Relaxed structures from a DFT study of the aqueous equilibrium [Zr(OH)4(H2O)2] + C5H9NO2 ⇌ [Zr(C5H8NO2)(OH)3(H2O)] + 2 H2O; ligand, in any protonation state: L-prolinate

They can include metastable forms and fragments. Learned potentials proposed many of the starting structures.

A dissolved species (5 C, 13 H, 1 N, 6 O and 1 Zr atoms, singlet), relaxed in B3LYP-D4 in a continuum of water:
26
pbc="F F F"
Zr -0.539 -0.366 1.752
O -1.77 -0.883 0.067
C -1.605 -0.531 -1.167
O -2.366 -0.865 -2.079
C -0.402 0.372 -1.461
C 0.554 -0.219 -2.517
C 1.63 -0.902 -1.667
C 1.813 0.084 -0.519
N 0.426 0.579 -0.235
H -0.823 1.333 -1.795
H 0.036 -0.896 -3.21
H 0.998 0.598 -3.105
H 1.263 -1.869 -1.284
H 2.566 -1.082 -2.214
H 2.447 0.93 -0.83
H 2.254 -0.363 0.383
H 0.463 1.575 -0.021
O 0.756 0.83 2.693
O 0.458 -2.095 1.738
O -1.743 1.667 1.406
O -1.943 -0.771 3.133
H 1.307 1.58 2.432
H 1.399 -2.265 1.883
H -1.724 2.298 2.143
H -2.676 1.584 1.152
H -2.779 -0.322 3.322

A dissolved species (5 C, 15 H, 1 N, 7 O and 1 Zr atoms, singlet), relaxed in B3LYP-D4 in a continuum of water:
29
pbc="F F F"
Zr -0.723 -1.23 2.054
O 0.377 0.403 1.071
C 1.535 0.665 0.592
O 2.486 1.119 1.241
C 1.75 0.426 -0.908
C 1.783 1.739 -1.704
C 0.295 2.069 -1.883
C -0.376 0.702 -2.089
N 0.602 -0.312 -1.533
H 2.662 -0.174 -1.029
H 2.349 2.521 -1.18
H 2.266 1.556 -2.677
H -0.098 2.553 -0.976
H 0.11 2.741 -2.732
H -0.534 0.463 -3.147
H -1.327 0.601 -1.555
H 0.134 -1.008 -0.862
O 1.032 -1.722 2.939
O -1.512 -0.008 3.473
O -1.722 -2.882 2.683
O -0.515 -2.085 0.144
O -2.607 -0.346 0.928
H 1.819 -1.161 2.888
H -1.71 -3.736 2.23
H -2.918 0.548 1.141
H -2.317 0.526 3.477
H -1.179 -2.671 -0.245
H 0.972 -0.878 -2.303
H -2.635 -0.421 -0.039

A dissolved species (5 C, 15 H, 1 N, 7 O and 1 Zr atoms, singlet), relaxed in B3LYP-D4 in a continuum of water:
29
pbc="F F F"
Zr 1.349 -0.142 0.894
O 0.718 1.927 0.675
C -0.045 2.479 -0.214
O -0.29 3.689 -0.242
C -0.617 1.546 -1.285
C -2.149 1.649 -1.419
C -2.643 0.506 -0.529
C -1.635 -0.597 -0.832
N -0.327 0.12 -0.957
H -0.111 1.826 -2.222
H -2.44 1.466 -2.465
H -2.525 2.639 -1.129
H -2.587 0.793 0.535
H -3.676 0.198 -0.746
H -1.877 -1.086 -1.789
H -1.583 -1.37 -0.056
H 0.205 -0.297 -1.72
O 2.538 0.746 2.29
O 0.866 -2.419 -0.175
O 2.655 -0.228 -0.651
O -0.171 -0.785 2.054
O 2.708 -1.928 1.944
H 2.544 1.703 2.44
H 1.672 -2.951 -0.267
H 0.263 -2.96 0.359
H 2.667 -0.772 -1.45
H -0.828 -1.488 1.975
H 3.119 -1.562 2.744
H 2.202 -2.701 2.242

A dissolved species (5 C, 13 H, 1 N, 6 O and 1 Zr atoms, singlet), relaxed in B3LYP-D4 in a continuum of water:
26
pbc="F F F"
Zr 1.697 0.947 -2.216
O 1.225 -0.096 -0.098
C 0.124 -0.572 -0.501
O -0.259 -0.418 -1.689
C -0.762 -1.337 0.475
C -2.131 -0.673 0.704
C -1.865 0.294 1.863
C -0.963 -0.518 2.786
N -0.104 -1.328 1.835
H -0.844 -2.373 0.121
H -2.861 -1.441 0.999
H -2.494 -0.182 -0.208
H -2.783 0.612 2.376
H -1.339 1.194 1.503
H -0.307 0.072 3.435
H -1.537 -1.233 3.389
H 0.046 -2.281 2.185
O 2.547 -0.864 -2.558
O 0.563 2.393 -1.348
O 3.472 1.876 -1.92
O 1.165 1.301 -4.128
H 3.52 2.801 -1.64
H 2.484 -1.724 -2.124
H 0.589 2.034 -4.389
H -0.013 2.409 -0.573
H 0.829 -0.896 1.722

A dissolved species with 12 outer waters (5 C, 37 H, 1 N, 18 O and 1 Zr atoms, singlet), relaxed in B3LYP-D4 in a continuum of water:
62
pbc="F F F"
Zr 0.358 -0.815 1.576
O -0.89 -1.661 -0.044
C -0.872 -1.276 -1.267
O -1.712 -1.649 -2.108
C 0.223 -0.299 -1.687
C 1.136 -0.881 -2.789
C 2.323 -1.433 -1.994
C 2.517 -0.364 -0.925
N 1.122 0.031 -0.545
H -0.296 0.606 -2.034
H 0.62 -1.632 -3.402
H 1.467 -0.068 -3.451
H 2.062 -2.398 -1.528
H 3.224 -1.578 -2.605
H 3.04 0.508 -1.345
H 3.073 -0.71 -0.045
H 1.098 1.04 -0.388
O 1.558 0.583 2.471
O 1.687 -2.281 1.601
O -1.038 0.963 1.243
O -0.951 -1.465 2.924
H 1.196 1.433 2.813
H 2.667 -2.308 1.638
H -0.746 1.854 0.929
H -2.001 0.852 1.026
H -1.934 -1.468 2.907
O 4.449 -2.146 1.977
H 4.284 -1.45 2.663
H 4.87 -1.678 1.24
O 3.571 1.951 1.227
H 2.867 1.384 1.634
H 4.231 1.326 0.892
O 2.262 3.281 -0.748
H 2.273 2.743 -1.555
H 2.794 2.768 -0.084
O -4.307 -0.859 -1.373
H -4.514 -0.3 -2.16
H -3.446 -1.27 -1.6
O 3.685 -0.327 3.874
H 4.28 0.429 3.986
H 2.887 0.039 3.407
O -0.088 3.386 0.562
H 0.737 3.374 0.004
H -0.657 4.081 0.198
O 0.602 3.092 3.227
H 0.363 3.349 2.307
H 1.333 3.679 3.471
O -3.657 0.593 0.788
H -4.225 1.376 0.841
H -3.925 0.111 -0.044
O -3.736 -1.549 2.593
H -3.591 -2.263 1.929
H -3.801 -0.738 2.043
O -4.609 0.686 -3.662
H -5.282 0.351 -4.273
H -3.745 0.38 -4.035
O -2.119 -0.2 -4.405
H -2.085 -0.801 -5.164
H -1.903 -0.76 -3.62
O -2.955 -3.388 0.649
H -3.558 -3.431 -0.108
H -2.218 -2.806 0.348

A dissolved species with 12 outer waters (5 C, 37 H, 1 N, 18 O and 1 Zr atoms, singlet), relaxed in B3LYP-D4 in a continuum of water:
62
pbc="F F F"
Zr 0.041 -0.859 0.012
O -1.177 -1.121 -1.728
C -1.005 -0.578 -2.883
O -1.886 -0.551 -3.755
C 0.358 0.059 -3.146
C 1.151 -0.69 -4.243
C 2.081 -1.605 -3.44
C 2.472 -0.718 -2.263
N 1.209 0.01 -1.924
H 0.164 1.101 -3.436
H 0.492 -1.224 -4.941
H 1.742 0.037 -4.822
H 1.536 -2.494 -3.082
H 2.954 -1.945 -4.014
H 3.245 0.007 -2.565
H 2.844 -1.273 -1.392
H 1.451 0.96 -1.627
O 1.494 0.127 1.005
O 0.867 -2.699 -0.092
O -0.87 1.262 -0.237
O -1.519 -1.264 1.235
H 1.908 0.941 0.629
H 1.802 -2.926 -0.187
H -0.723 1.893 0.513
H -1.852 1.144 -0.274
H -1.657 -0.896 2.137
O 0.605 1.11 3.4
H 1.362 0.997 4.02
H 0.922 0.709 2.551
O 2.884 0.452 4.831
H 3.552 1.15 4.898
H 3.163 -0.101 4.057
O -0.868 -4.208 -1.582
H -1.197 -3.532 -2.195
H -0.176 -3.725 -1.065
O 2.419 2.322 -0.347
H 3.349 2.589 -0.305
H 1.894 3.137 -0.147
O -3.301 1.994 2.399
H -2.91 1.276 2.946
H -3.507 1.554 1.549
O 0.779 4.44 0.196
H 0.169 4.019 0.846
H 1.181 5.185 0.669
O 3.327 -1.094 2.602
H 2.692 -0.678 1.964
H 4.194 -1.035 2.172
O -4.318 -0.557 -2.408
H -3.494 -0.596 -2.95
H -4.912 0.036 -2.894
O -2.732 -3.663 0.55
H -2.337 -2.808 0.842
H -2.158 -3.936 -0.196
O -3.46 0.42 0.029
H -2.966 -0.333 0.423
H -3.817 0.087 -0.83
O -0.766 2.972 1.904
H -0.244 2.453 2.557
H -1.712 2.762 2.1
O -1.84 0.002 3.687
H -0.921 0.377 3.729
H -1.98 -0.475 4.518

A dissolved species with 12 outer waters (5 C, 39 H, 1 N, 19 O and 1 Zr atoms, singlet), relaxed in B3LYP-D4 in a continuum of water:
65
pbc="F F F"
Zr -0.758 -1.163 1.019
O -0.059 0.834 0.501
C 0.532 1.901 0.172
O 0.937 2.753 0.99
C 0.759 2.153 -1.32
C 0.045 3.415 -1.832
C -1.353 2.895 -2.181
C -1.068 1.546 -2.838
N 0.183 1.045 -2.158
H 1.846 2.188 -1.482
H 0.048 4.215 -1.08
H 0.559 3.783 -2.732
H -1.948 2.757 -1.265
H -1.908 3.565 -2.851
H -0.847 1.652 -3.908
H -1.864 0.802 -2.707
H -0.036 0.182 -1.599
O 1.115 -1.486 1.739
O -1.494 -0.32 2.808
O -1.532 -2.97 1.265
O -0.427 -1.462 -1.022
O -2.755 -0.26 0.217
H 1.575 -0.704 2.102
H -1.881 -3.684 0.689
H -3.026 0.648 0.539
H -2.375 -0.532 3.147
H -0.92 -2.093 -1.583
H 0.895 0.737 -2.856
H -2.78 -0.218 -0.752
O 1.075 -4.28 -3.153
H 1.364 -4.283 -4.078
H 1.528 -3.499 -2.74
O -3.449 2.15 1.147
H -3.47 2.83 0.457
H -2.688 2.392 1.732
O 2.297 -0.001 -3.709
H 2.069 -0.347 -4.585
H 2.295 -0.792 -3.108
O 0.413 0.1 4.753
H 0.097 0.937 5.159
H -0.292 -0.127 4.096
O -1.303 2.386 2.848
H -0.507 2.598 2.32
H -1.337 1.388 2.849
O -1.492 -3.524 -2.656
H -0.595 -3.842 -2.938
H -2.001 -3.399 -3.47
O -2.44 -4.921 -0.498
H -2.171 -4.468 -1.334
H -3.406 -4.974 -0.539
O 3.373 -2.248 0.441
H 3.884 -1.453 0.71
H 2.512 -2.107 0.914
O 2.231 0.991 2.901
H 1.615 0.707 3.624
H 1.735 1.645 2.369
O -0.624 2.624 5.503
H 0.069 3.292 5.611
H -0.879 2.671 4.548
O 2.028 -2.04 -1.94
H 2.625 -2.113 -1.154
H 1.138 -1.8 -1.554
O 4.479 0.1 1.524
H 4.67 0.816 0.9
H 3.693 0.41 2.031

A dissolved species with 12 outer waters (5 C, 39 H, 1 N, 19 O and 1 Zr atoms, singlet), relaxed in B3LYP-D4 in a continuum of water:
65
pbc="F F F"
Zr 0.337 0.708 1.072
O 1.413 2.247 -0.008
C 2.446 2.661 -0.642
O 3.39 3.271 -0.125
C 2.458 2.45 -2.159
C 1.7 3.585 -2.889
C 0.297 3.01 -3.115
C 0.581 1.552 -3.457
N 1.741 1.191 -2.572
H 3.501 2.378 -2.486
H 1.704 4.518 -2.309
H 2.193 3.781 -3.853
H -0.305 3.076 -2.196
H -0.247 3.52 -3.921
H 0.902 1.438 -4.501
H -0.248 0.862 -3.254
H 1.391 0.626 -1.745
O 1.996 0.466 2.256
O -0.667 2.115 2.171
O -0.576 -0.907 1.92
O 0.915 -0.467 -0.579
O -1.444 1.098 -0.354
H 2.727 1.099 2.217
H -0.218 -1.8 1.732
H -2.175 1.643 0.032
H -1.541 2.476 1.937
H 0.356 -1.209 -0.877
H 2.413 0.554 -3.049
H -1.863 0.297 -0.756
O -0.8 -4.676 3.368
H -0.691 -4.24 4.227
H -1.708 -4.419 3.063
O -0.488 -2.906 -1.039
H -0.105 -3.187 -0.169
H -0.164 -3.535 -1.699
O -3.148 -1.402 1.509
H -3.161 -1.382 0.528
H -2.194 -1.172 1.722
O 3.778 -0.62 -3.375
H 3.657 -1.1 -2.519
H 3.565 -1.272 -4.06
O -4.652 0.7 2.35
H -4.144 -0.101 2.053
H -5.565 0.543 2.064
O 0.615 -3.436 1.371
H 1.474 -3.042 1.658
H 0.215 -3.909 2.14
O 0.928 4.064 3.169
H 0.328 3.35 2.824
H 0.681 4.165 4.099
O -3.247 2.582 1.01
H -3.863 1.961 1.482
H -3.796 3.287 0.636
O -3.244 -3.998 2.347
H -3.253 -3.051 2.047
H -3.988 -4.076 2.963
O 3.219 -1.764 -0.912
H 2.362 -1.262 -0.77
H 2.94 -2.666 -1.137
O 2.96 -2.081 1.943
H 3.246 -2.036 1.007
H 2.625 -1.164 2.119
O -2.589 -1.205 -1.22
H -3.098 -1.3 -2.038
H -1.876 -1.89 -1.25
